First-principles data

Crystal & Case & Method & Remark & Result \\
\hline
bare Si(001)-(2×1) surface, biaxial strain −3.0% & reaction SiH2Cl2(g) → SiH2Cl* + Cl* (dissociative adsorption; the two halves go to the two atoms of one dimer) at whichever two nearby dimer atoms give the lowest path (bare Si and bare Si), cell cross-section 2.22 nm² parallel to the surface & HSE06-D3(BJ)//r2SCAN+rVV10 & not checked against measurements & adsorption energy before reaction (negative if bound) -0.62 eV; product energy referenced to the separated reactants -2.48 eV \\
clean GaN(000-1)-2×2 with Ga adatoms & reaction Ga(CH3)3(g) → Ga(CH3)2* + CH3* (dissociative adsorption; Ga(CH3)2 goes to the N rest atom and CH3 to the Ga adatom) at an adatom and the nearest rest atom (bare Ga and bare N), 1.05 nm² cell & rev-vdW-DF2//r2SCAN+rVV10 & not checked against measurements & adsorption energy before reaction (negative if bound) -1.77 eV; product energy referenced to the separated reactants -3.11 eV \\
α-cristobalite SiO$_{2}$(101) with 4.9 Q3 silanols per nm² & etch step (*O)2Si(OH)2 + H3PO4(g) → (*O)Si(OH)2(OPO(OH)2) + *OH (H3PO4 breaking the Si-O back bond; once the site has reacted with 1 H2O), simulation cell with a 1.63 nm² cross-section parallel to the surface & rev-vdW-DF2//r2SCAN+rVV10 & not checked against measurements & adsorption energy before reaction (negative if bound) -1.43 eV; energy of reaction, separated reactants to product -0.74 eV; lowest reaction energy found among the sites, separated reactants to product -1.13 eV \\
2×1 reconstruction of the clean Ge(001) surface & reaction SiH4(g) → SiH3* + H* (dissociative adsorption) at neighbouring atoms of two dimers in one row (bare Ge and bare Ge), cell cross-section 2.56 nm² parallel to the surface & RPBE//r2SCAN+rVV10 & not checked against measurements & adsorption energy before reaction (negative if bound) 0.22 eV; product energy referenced to the separated reactants -0.64 eV \\
otherwise H-terminated Si(001)-(2×1) with rebonded SB steps & reaction PH3(g) → PH2* + H* (dissociative adsorption; PH2 goes to the Si atom and H to the Ge atom) at two neighbouring rebonded atoms at a step's foot (bare Si and bare Ge), cell cross-section 4.73 nm² parallel to the surface & rev-vdW-DF2//r2SCAN+rVV10 & not checked against measurements & adsorption energy before reaction (negative if bound) -1.24 eV; product energy referenced to the separated reactants -2.18 eV \\
bare monoclinic HfO2(-111) & ligand transfer O* + BF3 → O-BF2* + F*, which hands F to a top Hf atom (originally bonded to 6 O), 1.31 nm² cell & r2SCAN+rVV10 & not checked against measurements & adsorption energy before reaction (negative if bound) -2.56 eV; energy of reaction, separated reactants to product -2.16 eV \\
(0001) surface of β-Si$_{3}$N$_{4}$ with 6.0 NH$_{2}$ nm⁻² and 6.0 NH nm⁻² & etch step (*N)2(*NH)SiF + H2O(g) → (*N)2SiF(OH)···*NH2 (H2O adding across the Si-N back bond (to *NH)), simulation cell with a 1.50 nm² cross-section parallel to the surface & HSE06-D3(BJ)//r2SCAN+rVV10 & not checked against measurements & adsorption energy before reaction (negative if bound) -0.41 eV; energy of reaction, separated reactants to product 0.65 eV \\